First-principles data

## diamond cubic Si in Fd-3m, Te on Si's site next to a vacancy of Si, charge -2, atom: Te with 6 Si at 2.86 Å, part of the defect
PBEsol ΔSCF on r2SCAN geometries results
remark: such values missed their lab check, which had only other elements; one k-point can split like atoms by about 0.3 eV
Te 3d XPS chemical shift vs. Te on the Si site (q = +2): -1.88 eV